First-principles data

When rhombohedral MgCdZn3Se5 (R3m) is calculated with r²SCAN, the density is 4.916 g/cm³, the average nearest-neighbor distance is 2.491 Å, the cell parameter a is 4.099 Å, the cell length c is 50.67 Å and the average nearest-neighbor distance at the 4-coordinate Se site is 2.520 Å. We ran AM05 on rock-salt ScS (remark: without LO-TO splitting) and found that its highest phonon wavenumber at q = 0 (without LO–TO splitting) is 323 1/cm. When monoclinic In2GaAlAs3P (Cm) (ε_biax = +1% in the (001) plane) is calculated with PBEsol, the strain energy Es is 1.704 meV atom⁻¹ and the avg. in-plane stress (+ = tension) is 1.098 GPa. When trigonal Ba2ZnH6 (P-3m1) (ε_biax = +2.4% in the (0001) plane) is calculated with PBEsol+D3(BJ), the strain energy Es is 5.005 meV atom⁻¹ and the avg. in-plane stress (+ = tension) is 2.760 GPa. We ran PET-OMat-S (machine-learned potential) on rhombohedral Nb2V3Ni (R-3m) (remark: without LO-TO splitting) and found that its highest phonon wavenumber at q = 0 (without LO–TO splitting) is 341 1/cm. When monoclinic Ca6SeTe2S3 (C2) is calculated with PBEsol, the bulk modulus is 51 GPa. When orthorhombic CdZnGeO4 (Pmc21) is calculated with r²SCAN, the ΔEf is -1.48 eV atom⁻¹. We ran PBEsol on cubic Ti6ZnSn (Pm-3) and found that its bulk modulus is 122 GPa. We ran HSE06 on tetragonal Co8B3C (P422) (remark: doubtful: it relaxed to a cell whose proportions differ from the given one's by over 8%) and found that its volume per atom is 9.0 Å³ per atom. We ran r²SCAN on BeZn3S4 (R3m) (remark: without LO-TO splitting) and found that its highest phonon wavenumber at q = 0 (without LO–TO splitting) is 595 1/cm. When unstrained MgSe (zincblende, F-43m) is measured, the band gap is 4.0 eV. When wurtzite MgSe (P63mc) (ε_biax = +1.2% in the (11-20) plane) is calculated with r²SCAN, the calculated energy band gap is 3.28 eV. We ran PBEsol on zinc-blende CdSe (F-43m) (+2% uniaxial strain along [110], other dimensions held) and found that its strain energy Es is 2.616 meV atom⁻¹ and its σ_uniaxial (tensile > 0) is 1.506 GPa. When orthorhombic MgZnHfO4 (Imma) is calculated with HSE06, the calculated energy band gap is 5.07 eV. We ran LDA on orthorhombic Mn2Al2SiGe (Imma) and found that its calculated energy band gap is 0.00 eV. We ran PET-MAD-S 1.6 (machine-learned potential) on ScAlF6 (Fm-3m) and found that its bulk modulus is 109 GPa. We ran r²SCAN on orthorhombic HfTaSi (Ima2) (remark: without LO-TO splitting) and found that its highest phonon wavenumber at q = 0 (without LO–TO splitting) is 391 1/cm.